First-principles data

IrPTe (No. 29) by evGW0@r2SCAN → calculated energy band gap 1.0 eV
Ti2WB2 (No. 127), (100) surface, t_film = 12.0 Å by HSE06 → calculated energy band gap 0.0 eV